Simulation summary

Calculations on the point defect v_Co[0] in rhombohedral cobalt copper sulfide (Co₃Cu₃S₈) in No. 166 (28 atoms per supercell) with PBEsol yield a D(E) averaged from about 0.4 eV below to about 0.4 eV above EF of 0.543 states/eV per atom.
With r2SCAN, we obtain for the point defect Y_Eu in melilite-type Eu₂MgO₇Si₂ (1 out of 8) a D(E) averaged from about 0.4 eV below to about 0.4 eV above EF of 0.081 states/eV per atom, a spin polarization near the Fermi level of 34.08 %, a total spin magnetic moment of the cell of 49.46 Bohr magnetons and a max. atomic spin moment ms of 6.864 Bohr magnetons.
With r2SCAN, we obtain for Re substituting for Fe in Fe3Ge in Pm-3m (4.17% Re) a D(E) averaged from about 0.4 eV below to about 0.4 eV above EF of 0.472 states/eV per atom, a spin polarization near the Fermi level of -11.42 %, a total spin magnetic moment of the cell of 59.88 Bohr magnetons and a max. atomic spin moment ms of 2.800 Bohr magnetons.
With PBEsol, we obtain for AuCu in Pm-3m a D(E) averaged from about 0.4 eV below to about 0.4 eV above EF of 0.279 states/eV per atom.
With HSE06, we obtain for hexagonal Hf-Ag-Zn compound HfAgZn in No. 189 a D(E) averaged from about 0.4 eV below to about 0.4 eV above EF of 0.471 states/eV per atom.
Calculations on the point defect Pd_Al[0] in trigonal Al₃CuNiPdY₃ in No. 143 (27 atoms per supercell) with OFR2 yield a D(E) averaged from about 0.4 eV below to about 0.4 eV above EF of 0.682 states/eV per atom.
With HSE06, we obtain for Mg substituting for Sc (12-fold site) in Sc5Pd4Si6 in C2/m (1 in 10) a D(E) averaged from about 0.4 eV below to about 0.4 eV above EF of 0.239 states/eV per atom.
Calculations on the point defect Si_Ga in tetragonal Ta-Pt-Ga compound TaPt₉Ga₂ in No. 123 (1 out of 8) with r2SCAN+SOC yield a D(E) averaged from about 0.4 eV below to about 0.4 eV above EF of 0.385 states/eV per atom.
Calculations on the point defect Nb_Ti in cubic Ti-Cr compound TiCr₂ in No. 227 (1 out of 8) with HSE06 yield a D(E) averaged from about 0.4 eV below to about 0.4 eV above EF of 0.383 states/eV per atom.
With r2SCAN+rVV10, we obtain for the point defect Au_Pt in L12 Ni₃Pt in No. 221 (1 out of 8) (remark: doubtful: the cells may be in different spin or electronic states, so their differences needn't come from the stated change) a D(E) averaged from about 0.4 eV below to about 0.4 eV above EF of 1.073 states/eV per atom, a spin polarization near the Fermi level of -70.48 %, a total spin magnetic moment of the cell of 22.27 Bohr magnetons and a max. atomic spin moment ms of 0.878 Bohr magnetons.
With r2SCAN, we obtain for the point defect In_Au in orthorhombic Y-Rh-Au compound Y₅Rh₂Au in No. 69 (1 out of 4) a D(E) averaged from about 0.4 eV below to about 0.4 eV above EF of 0.823 states/eV per atom.
With HSE06, we obtain for tetragonal La-Zn-Ga compound LaZnGa₃ in No. 107 a D(E) averaged from about 0.4 eV below to about 0.4 eV above EF of 0.211 states/eV per atom.
With MGGAC, we obtain for ZrNi4P2 in P42/mnm (remark: doubtful: the average over energy may be far from the value at the Fermi level itself, and can even change the other way) a D(E) averaged from about 0.4 eV below to about 0.4 eV above EF of 0.689 states/eV per atom.
Calculations on cubic titanium cobalt germanide (Ti₄Co₇Ge₆) in No. 229 with optB88-vdW yield a D(E) averaged from about 0.4 eV below to about 0.4 eV above EF of 0.801 states/eV per atom.
With r2SCAN+D3(BJ), we obtain for the point defect v_Ga[0] (3-fold site) in rhombohedral strontium gallium nitride (Sr₆Ga₅N) in No. 167 (24 atoms per supercell) a D(E) averaged from about 0.4 eV below to about 0.4 eV above EF of 0.424 states/eV per atom.
With LDA, we obtain for tetragonal Rh-Al compound Rh₄Al in No. 87 a D(E) averaged from about 0.4 eV below to about 0.4 eV above EF of 0.977 states/eV per atom.
Calculations on a neutral Se-on-Mo antisite (next to 5 Se and 1 Te) in Ta2Mo2Se7Te in Pm (24-atom cell) with HSE06 yield a D(E) averaged from about 0.4 eV below to about 0.4 eV above EF of 0.299 states/eV per atom.
Calculations on ZrVGe in I4/mmm with vdW-DF2 yield a D(E) averaged from about 0.4 eV below to about 0.4 eV above EF of 0.653 states/eV per atom.
With optB86b-vdW, we obtain for tetragonal Ti-Ir-Co compound Ti₄IrCo in No. 123 a D(E) averaged from about 0.4 eV below to about 0.4 eV above EF of 0.814 states/eV per atom and a max. atomic spin moment ms of 0.000 Bohr magnetons.
Calculations on the point defect Snᵢ[0] in monoclinic Fe-Sn compound Fe₃Sn₄ in No. 12 (28 atoms per supercell) with SCAN+rVV10 yield a D(E) averaged from about 0.4 eV below to about 0.4 eV above EF of 0.475 states/eV per atom, a spin polarization near the Fermi level of -4.09 %, a total spin magnetic moment of the cell of 1.535 Bohr magnetons and a max. atomic spin moment ms of 2.462 Bohr magnetons.
With vdW-DF3-opt2, we obtain for monoclinic lanthanum iridium palladium telluride (La₄IrPdTe₂) in No. 10 a D(E) averaged from about 0.4 eV below to about 0.4 eV above EF of 0.619 states/eV per atom.
Calculations on the point defect Sn_Sb (3-fold site) in monoclinic barium antimonide (BaSb₃) in No. 12 (1 out of 24) with SOGGA yield a D(E) averaged from about 0.4 eV below to about 0.4 eV above EF of 0.256 states/eV per atom.
With HSEsol, we obtain for the point defect Cu_Ir in tetragonal Ti-Ir-Au compound Ti₄IrAu in No. 123 (1 out of 4) a D(E) averaged from about 0.4 eV below to about 0.4 eV above EF of 0.362 states/eV per atom.
Calculations on monoclinic Ca-Mg-Rh compound Ca₂MgRh₂ in No. 12 with optB88-vdW+SOC yield a D(E) averaged from about 0.4 eV below to about 0.4 eV above EF of 0.543 states/eV per atom.
With PBEsol, we obtain for a neutral F vacancy in CuSbF6 in Fm-3m (32-atom cell) a D(E) averaged from about 0.4 eV below to about 0.4 eV above EF of 0.267 states/eV per atom, a spin polarization near the Fermi level of -48.85 %, a total spin magnetic moment of the cell of 1 Bohr magnetons and a max. atomic spin moment ms of 0.357 Bohr magnetons.
Calculations on MoRh6Sn in P4/mmm with vdW-DF3-opt1 yield a D(E) averaged from about 0.4 eV below to about 0.4 eV above EF of 0.735 states/eV per atom.
Calculations on the point defect Ca_Pt in rhombohedral platinum telluride (PtTe) in No. 166 (3.85% Ca-doped) with HISS yield a D(E) averaged from about 0.4 eV below to about 0.4 eV above EF of 0.369 states/eV per atom.
Calculations on MnFe4Co2 in Fmm2 with optB88-vdW yield a D(E) averaged from about 0.4 eV below to about 0.4 eV above EF of 1.161 states/eV per atom, a spin polarization near the Fermi level of -10.89 % and a max. atomic spin moment ms of 2.565 Bohr magnetons.
Calculations on tetragonal barium iron rhodium phosphide (BaFeRhP₂) in No. 119 with MS1 yield a D(E) averaged from about 0.4 eV below to about 0.4 eV above EF of 0.402 states/eV per atom.
Calculations on the point defect As_N (next to 3 Sc and 3 Zr) in rhombohedral scandium zirconium nitride (Sc₃Zr₅N₈) in No. 166 (1 out of 16) with r2SCAN+rVV10 yield a D(E) averaged from about 0.4 eV below to about 0.4 eV above EF of 0.266 states/eV per atom.
Calculations on Al substituting for Si (next to 8 Mo and 2 Si) in tetragonal Mo5Si3 in I4/mcm (1 in 18) with HSE06 yield a D(E) averaged from about 0.4 eV below to about 0.4 eV above EF of 0.463 states/eV per atom.
Calculations on IrRuPtNiSi4 in Ima2 with N12 yield a D(E) averaged from about 0.4 eV below to about 0.4 eV above EF of 0.353 states/eV per atom and a ΔE_mix vs. Amm2 Ir₂PtNiSi₄ and Amm2 Ru₂PtNiSi₄ of -7.922 meV/atom.